{"compound": "PbBiO(PO4)", "space_group": "P-1", "method": "r2SCAN meta-GGA", "density [g/cm³]": 7.17, "energy above competing phases [meV/atom]": -3, "cohesive energy [eV/atom]": 4.76}
{"compound": "Sc4HfN4", "space_group": "I4/m", "method": "DFT (PBEsol)", "density [g/cm³]": 6.10, "energy above competing phases [meV/atom]": 34, "states at Fermi level [per eV per atom]": 0.27}
{"compound": "L12 Cu3Al", "space_group": "Pm-3m", "method": "revTPSS", "density [g/cm³]": 7.57, "states at Fermi level [per eV per atom]": 0.30}
{"compound": "La2Cu2Ga", "space_group": "Immm", "method": "r2SCAN meta-GGA", "density [g/cm³]": 7.18, "energy above competing phases [meV/atom]": 48, "cohesive energy [eV/atom]": 4.04, "states at Fermi level [per eV per atom]": 0.95}